DFT results

With DFT-LDA, we obtain for 1T-hafnium(IV) selenide (space group P3̄m1, trigonal) (+2.25% shear strain between [11-20] and [0001]) a lowest optical phonon at the zone centre (negative if imaginary) of 102.5 cm⁻¹. Calculations on lead titanium zirconium sulfide (PbTi₂ZrS₆) (space group P4/mmm, tetragonal) with SevenNet-0 (machine-learned potential) (remark: doubtful: it relaxed to a cell whose proportions differ from the given one's by over 8%) yield a lowest optical phonon at the zone centre (negative if imaginary) of -159.4 cm⁻¹. Calculations on ruthenium nickel silicide (RuNiSi₂) (space group P4/mmm, tetragonal) (at 6 GPa) with PET-OMat-S (machine-learned potential) yield a lowest optical phonon at the zone centre (negative if imaginary) of 119.1 cm⁻¹. Calculations on cubic CsPbBr3 (space group Pm-3m) (-0.8% uniaxial strain along [111]) with SevenNet-l3i5 (machine-learned potential) yield a lowest optical phonon at the zone centre (negative if imaginary) of 13.19 cm⁻¹.